Simulation summary

Within MS2, Ni7SiAl8 [Fd-3m] (far pair) is found to have a density of states N(E) averaged over approximately E_F ± 0.4 eV of 0.331 states/eV per atom.